Sc3RuAg2 in P4/mmm, (110) facet, 6.9 Å thin film by HSE06 hybrid DFT (remark: doubtful: it includes the strain energy of another functional's geometry) -> E_surf 1.49 J/m2
HfZrAg in P4/mmm, (110) surface, 9.0 Å film by PET-MAD-S 1.6 (machine-learned potential) -> E_surf 1.91 J/m2
Zn7Al in I4/mmm, (100) facet, 9.7 Å thin film by DFT (PBEsol) -> E_surf 1.08 J/m2
Au7Ag5 in C2/m, (010) surface, 13.0 Å film by r2SCAN meta-GGA -> E_surf 1.09 J/m2